First-principles data

PET-MAD-S 1.6 (machine-learned potential) gives lithium zinc phosphide (space group F-43m, no. 216) (uniaxial strain ∥ [001]: -0.5%) a κ_l,avg (300 K) of 9.925 W/(m K), a lattice thermal conductivity perpendicular to the c axis at room temperature of 10.07 W/(m K), a κ_L,c(300 K) of 9.633 W/(m K) and an average lattice thermal conductivity of the isotopically pure crystal at room temperature of 10.20 W/(m K).